{"formula": "HfSnS₃Se", "sg": "No. 6", "xc": "HISS", "calculated bandgap energy [eV]": 0.9}
{"formula": "CsTiO₆Br", "sg": "No. 149", "xc": "DSH", "calculated bandgap energy [eV]": 4.6}
{"formula": "ordered TlGaS₀.₅Se₁.₅", "sg": "No. 160", "xc": "r2SCAN0+SOC", "calculated bandgap energy [eV]": 1.4}
{"formula": "PtNi", "sg": "No. 166", "case": "ε_biax = +0.5% in the (11-20) plane", "xc": "PBEsol+DMFT", "calculated bandgap energy [eV]": 0.0, "experiment": "unstrained Pt0.5Ni0.5 (alloy, disordered fcc, Fm-3m): band gap = 0 eV (a metal, no gap)"}
{"formula": "ZrW2Mo2C5", "sg": "P3m1", "xc": "PBEsol+DMFT", "calculated bandgap energy [eV]": 0.0}
{"formula": "Ba₂BeN₂", "sg": "No. 139", "case": "uniaxial [100] strain of +1.5%, laterally clamped", "xc": "DD-RSH-CAM+SOC", "calculated bandgap energy [eV]": 2.0}
{"formula": "AgCu₂Sn", "sg": "No. 119", "case": "lattice parameters set to AgCu₂Al values", "xc": "HSE06 hybrid DFT", "calculated bandgap energy [eV]": 0.0}
{"formula": "TiTa₂Sb", "sg": "No. 131", "xc": "BEEF-vdW", "calculated bandgap energy [eV]": 0.0}
{"formula": "ordered Hf₀.₅Zr₁.₅NbN₃", "sg": "No. 187", "xc": "HSE06 hybrid DFT", "calculated bandgap energy [eV]": 0.0}
{"formula": "HgGa₄P₄Te", "sg": "No. 160", "xc": "r2SCAN meta-GGA", "remark": "doubtful: the gap is so narrow that the bands may be crossed or inverted", "calculated bandgap energy [eV]": 0.0}
{"formula": "LuHfN", "sg": "P-6m2", "xc": "HSE06 hybrid DFT", "calculated bandgap energy [eV]": 0.0}
{"formula": "Ca₂PdO₄", "sg": "No. 65", "xc": "HSE06 hybrid DFT", "calculated bandgap energy [eV]": 2.8}